Computed values

cubic potassium thioarsenate (K3AsS4) (I-43m) / r2SCAN / density 2.37 g/cm³ / energy above competing phases 24 meV/atom / cohesive energy 3.18 eV/atom